DFT results

r²SCAN run on ZrAl4 (space group Cmmm) finished: calculated band-gap energy = 0.0 eV
GGA-PBE run on OsAl (110) (space group Pm-3m) finished: surface energy σ = 2.4 J/m2